First-principles data

compound & system & method & remark & result \\
\hline
hydrogen-terminated Ge(110) surface & reaction GeCl2(g) + H* → GeHCl2* (insertion in a surface bond) at a surface Ge atom, surface supercell of 1.36 nm² & r2SCAN+rVV10 & - & Ge-Ge bond length of the newly formed bond in the product 2.45 Å; formed Ge-H bond length in the final state (FS) 1.53 Å \\
(2×1)-reconstructed Si0.5Ge0.5(100) with each dimer atom capped by one H & reaction Ge-H* + Ge2H6 → Ge-GeH2(GeH3)* + H2, supercell area of 1.22 nm² & r2SCAN+rVV10 & one random arrangement of the alloy & length of the new Ge-Ge bond in the product 2.42 Å \\